At the r2SCAN level, W_Ni^{0} (next to 4 Mo and 8 W) in W3Mo3Ni2 [P4mm] (supercell size: 32 atoms) shows a density of states within about 0.4 eV of the Fermi energy of 0.822 states/eV per atom.
At the PET-OMat-S+D3(BJ) (machine-learned potential) level, Sr3Si2As4 [C2/c] shows a formation enthalpy of -0.83 eV per atom.
According to PBEsol, Mn_Fe (site 4 of 5) in Fe5Co3B4 [Cm] (substitution level 1/15) has a density of states within about 0.4 eV of the Fermi energy of 0.850 states/eV per atom, a spin polarisation of the electronic states near the Fermi level of -20.09 %, a net magnetic moment of the simulation cell (spin only) of 32.98 μB and a largest on-site spin moment of 2.037 μB.
At the MS-B86bl level, the Bi2Sb2Te3(11-20) surface [R-3m] (slab thickness = 8.7 Å) shows a calculated direct gap E_g,dir of 0.368 eV.